Ga2TeSe2 in I41md | AMSET without the carriers' screening of phonons (r²SCAN's bands fitted to HSE06's, with spin-orbit coupling) | hole mobility at 300 K (AMSET) 45 cm² V⁻¹ s⁻¹ | maximum p-type power factor at 300 K from AMSET 2.6 μW/(cm K²) | AMSET-predicted Seebeck coefficient α at n$_h$ = 10¹⁹ cm⁻³ and T = 300 K 226 μV/K | peak p-type ZT at 300 K with an assumed lattice thermal conductivity 0.07 | hole drift mobility along the second-best axis at T = 300 K from AMSET 56 cm² V⁻¹ s⁻¹ | hole POP scattering rate at 300 K (undoped crystal) 59.2 per ps